Computed values

boron grain-boundary diffusion along the CSL Σ5 (210)[001] symmetric tilt boundary in face-centred cubic copper / RPBE (remark: the same calculation in r2SCAN missed its lab check; may depend on the cell's width) / Q ∥ [1-20] (incl. any defect formation) 1.20 eV / change in diffusion activation energy from bulk to boundary (direction of lowest activation energy) -0.05 eV / E_a,gb(min) − E_a,bulk + ΔE_seg -1.30 eV
Sc diffusion along the (10-11)[1-210] symmetric tilt grain boundary in hcp Ru / r2SCAN (remark: this method missed its lab check) / Q ∥ [1-210] (incl. any defect formation) 3.62 eV / Q ∥ [10-1-2] (incl. any defect formation) 4.47 eV / change in diffusion activation energy from bulk to boundary (direction of lowest activation energy) -1.19 eV / E_a,gb(min) − E_a,bulk + ΔE_seg -1.66 eV
argon grain-boundary diffusion along the CSL Σ5 (210)[001] symmetric tilt boundary in face-centred cubic rhodium / RPBE (remark: the same calculation in r2SCAN missed its lab check) / Q ∥ [001] (incl. any defect formation) 2.03 eV / Q ∥ [1-20] (incl. any defect formation) 2.59 eV